DFT results

Cs6B2AsP3 [P1] was studied in LDA, where its mean electron mass equals 0.58 m_e.